Simulation summary

## KCa2Cd2As3 [R-3m]
LAK results
remark: doubtful: it includes the strain energy of another functional's geometry
ΔE_f: -0.80 eV/atom

## TaCoNi2 [Fmmm]
AM05 results
calculated bandgap: 0.00 eV

## K2AcLaO4 [P2/m]
r2SCAN results
⟨d_NN⟩ (O site, 6-fold coordination): 2.700 Å

## Tl2PbGeBr6 [R3]
BLYP results
hole effective mass (harmonic mean over directions): 0.560 m0